SnGeSb4Se8 (space group Cm), sheet, 1 layer
functional: PBE+D3(BJ)
remark: doubtful
E_vac − E_CBM: 4.7 eV

MoPt (space group Pmma), (100) surface, 6.8 Å film
functional: PBE
electronic DOS in a window of about ±0.2 eV centered on the Fermi energy: 1.165 states/eV per atom

cubic ordered NaBr0.25Cl0.75 (space group Pm-3m)
functional: PBEsol
mean electronic dielectric constant ε∞: 2.659
orientationally averaged refractive index in the long-wavelength limit: 1.631
double refraction (ne − no): 0.000

TaVNbWO8 (space group Imm2), (100) surface, 10.0 Å film
functional: r²SCAN
electronic DOS in a window of about ±0.2 eV centered on the Fermi energy: 0.441 states/eV per atom

tetragonal NbTiO4 (space group I-4m2)
functional: WC
electronic DOS in a window of about ±0.2 eV centered on the Fermi energy: 0.580 states/eV per atom
degree of spin polarisation around EF: 52.22 %
largest atomic spin magnetic moment: 0.289 μ_B

TiNbSi2 (space group Immm), (100) surface, 5.4 Å film
functional: PBEsol
remark: doubtful: it includes the strain energy of another functional's geometry
surface energy σ: 2.3 J/m2

Li2BaCaH6 (space group Fm-3m)
functional: LDA
speed of sound (shear waves, polycrystal): 4.070 km/s
Debye temperature ΘD from the average sound velocity: 607.5 K

Zn3S2Se (space group P3m1)
functional: PBE0
calculated widest band gap in the vicinity of the Fermi level: 3.132 eV
calculated HOMO-LUMO energy gap ΔEHL: 3.132 eV

cubic HgBa (space group Pm-3m), substitutional Cd on the Hg site (Cd_Hg), 1 of 16 replaced
functional: PBE
unit-cell parameter a: 4.212 Å
average distance from the dopant site to its 8 nearest neighbors: 3.672 Å
relative change in volume per atom: 0.182 %

(010)-oriented orthorhombic Nb2O5 surface (space group Pmmn), 19.3 Å thick layer
functional: HSE06@PBE
calculated minimum direct band gap: 3.840 eV
experiment: bulk Nb2O5 (orthorhombic, Pbam): band gap 3.5 eV

Sb, (0001)-oriented film, thickness of about 15 Å, with substitution of the outermost Sb by As
functional: PBEsol
work function φ: 5.0 eV

Li2AgAlN2 (space group Pmn21), neutral H interstitial, 24-atom cell
functional: PBE
largest displacement magnitude among host-lattice atoms: 0.507 Å